{"compound": "Ru(0001), with a quarter layer of O in hcp hollows (2×2)", "system": "surface Ru atom (bonded to 9 Ru, and to C of the adsorbate; 1.1 Å below the adsorbate-free surface's top heavy atom) beside intact adsorbed CF, coverage 0.99 per nm²", "method": "PBEsol ΔSCF on r2SCAN+rVV10 geometries", "remark": "its lab check passed, but had no case like this; at best metastable, as a reacted form is lower", "Ru 3d5/2 BE (vs. EF, one-point calibration to experiment) [eV]": 279.60, "Ru 3d5/2 CLS relative to the substrate component [eV]": -0.39}
{"compound": "bare ZrN(100)", "system": "ordered monolayer of the carboxylic acid C13H26O2 (R-COOH → RCOO* + ½ H2, R = dodecyl)", "method": "r2SCAN+rVV10 on rev-vdW-DF2 geometries", "remark": "this kind of calculation missed its lab check", "optimal packing density among 3.18, 3.82 and 4.77 (lowest energy per molecule) [molecules/nm²]": 3.82}
{"compound": "amorphous indium zinc oxide with an atomic In:Zn ratio of 5:1", "system": "O atom (neighbours In at 2.12 Å (which has 6 O), In at 2.15 Å (5 O), In at 2.18 Å (6 O)), defect-free, melt-quenched sample 1, broadened by 1 eV, energy scale aligned to the experimental peak of ZnO", "method": "r2SCAN with half a core hole", "remark": "not checked against measurements; a learned potential made the glass", "absolute height of the 1st of 2 peaks in the oxygen K-edge absorption spectrum [Mb]": 1.23, "σ_peak (O K-edge, 2nd of 2 peaks) [Mb]": 0.80}
{"compound": "Ni(tmeda)Cl2* + AlH2* → Ni(tmeda)Cl* + AlH2Cl* on Al-terminated NiAl(100)", "system": "tmeda: tetramethylethylenediamine", "method": "rev-vdW-DF2", "remark": "the barrier may be too low, as DFT didn't follow the whole path; the barrier may be far too high, as the path may not begin at the reactant's lowest pose", "Ni-Cl bond length in the transition state (breaking bond) [Å]": 3.60, "chlorine-aluminum distance in the activated complex (bond being formed) [Å]": 3.19, "abs(ν_imag) at the TS, rigid slab [1/cm]": 28, "Q_ads^TS (Bader, net) [e]": -2.82, "ZPE difference between transition state and initial state [eV]": -0.05}
{"compound": "dissociation of adsorbed C2H6 into 2 adsorbed CH3 on the Al-terminated Ni2Al3(10-11) surface", "method": "harmonic transition-state theory on RPBE//rev-vdW-DF2", "log10 k_fwd (s⁻¹) at 200 °C": -9.9, "log10 k_fwd (s⁻¹) at 300 °C": -5.9, "log10 k_fwd (s⁻¹) at 400 °C": -3.1, "log₁₀(k_−1/s⁻¹), reverse step, per site with θ = 1 for each reacting adsorbate, T = 300 °C": -12.4, "log10 of the reactive sticking probability at 300 °C": -20.5}
{"compound": "hydroxylated m-HfO2(001) with 7.6 bridging OH per nm²", "system": "reaction O-H* + TiCl4 → O-TiCl3* + HCl (first ligand exchange), 1.06 nm² supercell", "method": "r2SCAN+rVV10", "remark": "not checked against measurements", "reactant Ead (negative for exothermic adsorption) [eV]": -2.20, "reaction energy from separated reactants to separated products [eV]": -1.26, "ΔE_rxn (separated reactants → separated products, best site found) [eV]": -1.60, "net energy change for adsorption plus surface reaction, starting from separated reactants and excluding product desorption [eV]": -1.87, "desorption energy of the gas-phase product [eV]": 0.61}
{"compound": "reaction AlH2(iPr-amd)* → AlH(iPr-amd)* + H* on Al/Cu-terminated η2-CuAl(001) (axes b < c < a)", "system": "iPr-amd: N,N'-diisopropylacetamidinate", "method": "r2SCAN+rVV10//rev-vdW-DF2", "remark": "this method puts whole depositions too far uphill", "reaction energy with each species adsorbed separately [eV]": 0.17}
{"compound": "β-Si3N4(0001) with surface group densities of 6.0 nm⁻² for NH2 and 6.0 nm⁻² for NH", "system": "etch step (*N)2(*NH)SiH + HF(g) → (*N)2SiHF···*NH2 (HF adding across the Si-N back bond (to *NH)), 1.50 nm² surface cell", "method": "RPBE//r2SCAN+rVV10", "remark": "r2SCAN+rVV10 missed its lab check on barriers; a higher saddle may lie on the way", "activation energy from the adsorbed state [eV]": 1.17}
{"compound": "Si(100)-(2×1), with one H on each dimer atom", "system": "band of the Mo-Cl stretch of Cl bonded to Mo (one mode per cell) at the reacting site after the step Si-H* + MoOCl4 → Si-MoOCl3* + HCl, 1.2 nm² cell", "method": "rev-vdW-DF2", "remark": "not checked against measurements; the product may have lower forms", "per-cell infrared absorption intensity for light polarized normal to the surface [km/mol]": 63}
{"compound": "amorphous gallium zinc oxide with an atomic Ga:Zn ratio of 1:1", "system": "O atom (bonded to 2 Ga and 1 Zn at 1.84 to 1.98 Å), defect-free, melt-quenched sample 7", "method": "HSE06 on r2SCAN geometries", "remark": "such values missed their lab check; a learned potential made the glass", "¹⁷O C_Q [MHz]": 5.05}
{"compound": "InP", "system": "Si on the In site neighboring the P vacancy (Si_{In}–V_{P}), charge 0, Cs symmetry, local vibrational mode: the 3rd highest of 6", "method": "HSE06 at r2SCAN's lattice", "remark": "may lie within the host's longitudinal optical band", "harmonic vibrational frequency (64-site supercell, single k-point) [1/cm]": 356}
{"compound": "monoclinic ZrO2", "space_group": "P21/c", "system": "Pd on Zr's site, charge +2, spin 1, about C1 symmetry, nucleus: O with 4 Zr at 2.16 to 2.33 Å, 3.99 Å from the atom with the most spin", "method": "r2SCAN on HSE06 geometries", "remark": "a lower, rearranged state exists; in a test radical the isotropic part was over 25% off the all-electron value", "¹⁷O hyperfine coupling (Axx + Ayy + Azz)/3 [MHz]": -3.68, "A_dip(¹⁷O) (A∥ = A_iso + 2A_dip) [MHz]": -2.90}
{"compound": "AlAs", "system": "Be on the Al site neighboring the As vacancy (Be_{Al}–V_{As}), charge -1, Cs symmetry, local vibrational mode: the 3rd highest of 3, in a phonon gap", "method": "HSE06 at r2SCAN's lattice", "remark": "its lab check passed, but had no case like this", "harmonic vibrational frequency (64-site supercell, single k-point) [1/cm]": 289}
{"compound": "transition state of the gas-phase protolysis TaH2Cp2Cl + HCl → TaHCp2Cl2 + H2", "system": "on the singlet potential energy surface", "method": "ωB97X-D3(BJ)", "interatomic distance R(Ta-H) of the cleaving bond [Å]": 2.03, "Mayer bond order for the Ta-H bond being cleaved": 0.32, "interatomic distance R(H-Cl) of the cleaving bond [Å]": 1.83, "Mayer bond order for the H-Cl bond being cleaved": 0.20, "length of the developing tantalum–chlorine bond [Å]": 3.02, "MBO(Ta···Cl) for the bond being formed": 0.47}
{"compound": "isolated Ni adatom on W(110) under 3% biaxial compressive strain", "method": "transition-state theory on r2SCAN+rVV10", "remark": "not checked against measurements", "Γ_hop per path in the easiest direction at 25 °C [s⁻¹]": 2700, "Γ_hop per path in the easiest direction at 100 °C [s⁻¹]": 150000, "Γ_hop per path in the easiest direction at 250 °C [s⁻¹]": 1.5e+07, "Γ_hop per path in the easiest direction at 400 °C [s⁻¹]": 2e+08}
{"compound": "hydrolytic cleavage of the silicon–oxygen bond of the SiO2 model compound Si(OH)F2-OSiH3 by H3O⁺ in aqueous acid", "system": "associative path, 1 extra explicit water, 1 M etchant", "method": "r2SCAN-D4/SMD//B3LYP-D4", "remark": "this method missed its lab check; the change with temperature is unreliable; with so few waters the barrier may be far off", "log10 of the pseudo-first-order Eyring rate constant per bond in s⁻¹ at 80 °C and 1 mol/L etchant": -3.9, "log10 of the pseudo-first-order Eyring rate constant per bond in s⁻¹ at 160 °C and 1 mol/L etchant": -2.3}
{"compound": "substitutional fluorine impurity (F_O) in amorphous In-Ga-Zn-O of composition In:Ga:Zn = 3:2:1", "system": "threefold O site in the pristine host, with Zn at 2.01 Å and In at 2.04 and 2.10 Å", "method": "HSE", "remark": "a learned potential made the glass; not checked against measurements; one site in one model", "Fermi level, counted upwards from the conduction band minimum, at which the ion takes two electrons and parts into a neutral O vacancy and a distant ion (charge +1) [eV]": 0.59}
{"compound": "C6H6 adsorbate on Pt(111)", "method": "rev-vdW-DF2", "remark": "this method missed its lab check on binding energies", "harmonic free energy of adsorption at 10 Pa and 200 °C [eV]": -0.70, "harmonic free energy of adsorption at 10 Pa and 300 °C [eV]": -0.42, "harmonic free energy of adsorption at 10 Pa and 400 °C [eV]": -0.14}
{"compound": "CH2CC(a) → CH2(a) + C2(a), Ti5Si3(0001), Si/Ti termination", "method": "r2SCAN+rVV10//rev-vdW-DF2", "remark": "not checked against measurements; run without spin, with rev-vdW-DF2's change with spin added; the program warned about an electronic state; an adsorbed atom has sunk below the surface", "reaction energy with each species adsorbed separately [eV]": -1.81}
{"compound": "β-ZrF4(-111)", "system": "ligand transfer F* + BBr3 → Br* + BFBr2, which hands Br to a top Zr atom (originally bonded to 6 F), 1.80 nm² cell", "method": "RPBE//r2SCAN+rVV10", "remark": "not checked against measurements", "binding energy of the reactant on the surface before reaction (negative if bound) [eV]": 0.43, "reaction energy from the separated reactants to the separated products [eV]": -0.25, "energy change from the separated reactants to the products as adsorbed, desorption not included [eV]": 0.07, "product desorption energy [eV]": -0.32}
{"compound": "Pt2Si", "space_group": "I4/mmm, No. 139", "system": "free-standing 0.61 nm thick (112) film, at 300 K, for charge transport in the [11-1] direction in a slab of 3 atomic planes", "method": "r²SCAN", "remark": "not checked against measurements", "ballistic conductance per unit width for a Fermi level shift of -0.2 eV [G₀/nm]": 4.88, "ballistic conductance per unit width for a Fermi level shift of -0.1 eV [G₀/nm]": 5.19, "ballistic conductance per unit width for a Fermi level shift of +0.1 eV [G₀/nm]": 6.16, "ballistic conductance per unit width for a Fermi level shift of +0.2 eV [G₀/nm]": 6.69}
{"compound": "α-cristobalite SiO2(101) surface with 4.9 single silanol groups/nm²", "system": "reaction O-Zr(NEtMe)3* + H → O-Zr(NEtMe)2(NMeCHMe)* + H2 (hydrogen abstraction by a radical; following O-H* + Zr(NEtMe)4 → O-Zr(NEtMe)3* + HNEtMe; the grafted Zr is bonded to one O and one OH of the surface), 1.63 nm² supercell", "method": "RPBE//r2SCAN+rVV10", "remark": "not checked against measurements; no other adsorption site was searched", "reactant Ead (negative for exothermic adsorption) [eV]": -0.03}
{"compound": "Ni4W", "space_group": "I4/m, No. 87", "method": "r2SCAN+SOC", "remark": "not checked against measurements", "areal ballistic conductance for transport normal to the (001) plane [×10¹⁵ S/m²]": 0.743, "areal ballistic conductance for transport normal to the (100) plane [×10¹⁵ S/m²]": 0.514, "areal ballistic conductance for transport normal to the (110) plane [×10¹⁵ S/m²]": 0.514, "areal ballistic conductance for transport normal to the (101) plane [×10¹⁵ S/m²]": 0.686, "areal ballistic conductance for transport normal to the (111) plane [×10¹⁵ S/m²]": 0.660, "ballistic conductance per area, mean over all planes [×10¹⁵ S/m²]": 0.597}
{"compound": "layered hexagonal ZnO co-doped with 4.17 cat% Na and 4.17 cat% In, held flat", "system": "fully relaxed, single Zn44Na2In2O48 SQS", "method": "r2SCAN+rVV10", "remark": "not checked against measurements", "a lattice parameter [Å]": 3.441, "c-axis lattice parameter [Å]": 4.454}
{"compound": "alpha-Al2O3", "space_group": "R-3c, No. 167", "system": "Na on the Al site (Na_{Al}), charge 0, spin 1, about C1 symmetry, nucleus: Al with 6 O at 1.78 to 2.03 Å, 1.96 Å from the atom with the most spin, mean of 2 alike", "method": "HSE", "remark": "the isotropic part lacks core polarization", "aluminum-27 A-tensor principal value closest to zero [MHz]": -6.78, "intermediate-magnitude principal value of the ²⁷Al hyperfine tensor [MHz]": -7.92, "principal ²⁷Al hyperfine coupling of largest magnitude [MHz]": -8.33}
{"compound": "a 2-atom Pt cluster on bare RuAl(110)", "system": "lowest heaped or upright form", "method": "GGA-PBEsol", "shortest Pt-Pt bond length in the cluster [Å]": 2.32, "min. distance to a surface ruthenium atom [Å]": 2.45, "net Bader charge of the cluster [e]": -0.91, "Hirshfeld-partitioned net spin moment on the supported cluster [μ_B]": 0.0, "cluster adhesion energy referenced to the unrelaxed gas-phase cluster in its supported shape (positive means bound) [eV]": 5.07}
{"compound": "CNTi2", "space_group": "I4_1/amd, No. 141", "system": "vacancy-mediated migration of La, ordered compound, not a random alloy, X_Ti–V_Ti pair (X = migrating atom)", "method": "r²SCAN", "remark": "not checked against measurements", "Eb(solute–vacancy), with Eb > 0 for attraction [eV]": 0.63}
{"compound": "cubic AsB", "space_group": "F-43m, No. 216", "system": "H in an interstitial position (H_{i}), M_tot = 1 μ_B at q = 0, M_tot = 0 μ_B at q = -1, metastable state at q = -1", "method": "HISS", "remark": "such values missed their lab check", "Franck–Condon shift dFC in charge state 0, from the geometry of charge state -1 [eV]": 0.22, "Huang–Rhys S of the final charge state 0 after a vertical transition at the geometry of charge state -1": 9.5, "effective phonon energy at charge 0, 0/-1 configuration coordinate [meV]": 23, "Franck–Condon shift dFC in charge state -1, from the geometry of charge state 0 [eV]": 0.17, "Huang–Rhys S of the final charge state -1 after a vertical transition at the geometry of charge state 0": 8.7, "effective phonon energy at charge -1, 0/-1 configuration coordinate [meV]": 20}
{"compound": "the reaction Sc(acac)3* → Sc(acac)2* + acac* on Al/Sc-terminated Al3Sc(111) precovered with 15.3 Al per nm²", "system": "2.03 nm² cell, acac: acetylacetonate", "method": "harmonic transition-state theory on rev-vdW-DF2", "remark": "this method missed its lab check on clean surfaces' barriers; the barrier may be far too high, as the path may not begin at the reactant's lowest pose; the surface itself rearranges; DFT didn't follow the whole path; may be too fast, as any rise to the separated fragments isn't counted", "log10 of the reactive sticking probability at 300 °C": 0.0}
{"compound": "magnesium-containing Σ = 3 (112)[1-10] symmetrical tilt boundary in face-centred cubic Ir", "system": "dopant on Ir site, 1.38 dopant atoms/nm²", "method": "PBEsol+SOC + Landauer transport", "remark": "the same calculation in r2SCAN missed its lab check on pure metals' clean boundaries; may not be converged", "increase in resistance-area product over the clean boundary [fΩ m²]": 0.12, "specific resistance (resistance × area) [fΩ m²]": 0.721, "⟨R⟩, average electron reflection probability [%]": 57.8, "area-normalised Landauer conductance, G/A [×10¹⁵ S/m²]": 0.8018}
{"compound": "the aqueous cleavage of the Si-N bond of SiF3-NHCH3 (a cluster model of SiCN) by F⁻", "system": "3 further explicit waters, etchant at 1 mol/L, an alternative to the lowest path found, associative path", "method": "ωB97M-V/C-PCM//B3LYP-D4", "remark": "this method missed its lab check; ωB97M-V's Si-N barriers are far below those from measured etch rates", "Gibbs energy of activation at 25 °C taken as the largest increase from the reactants or any preceding minimum [kJ mol⁻¹]": 40.2}
{"compound": "HCOOH* dissociation to COOH* + H* on N(CH3)2/Mo(110) with 4.5 N(CH3)2 species/nm²", "system": "surface cell area 1.12 nm²", "method": "harmonic transition-state theory on RPBE//rev-vdW-DF2", "remark": "the layer rearranges into a higher form than its reference, and a lower one may exist; the reactant is unbound in this method, so this means little", "log10 k_fwd (s⁻¹) at 200 °C": 10.4, "log10 k_fwd (s⁻¹) at 300 °C": 10.8, "log10 k_fwd (s⁻¹) at 400 °C": 11.2}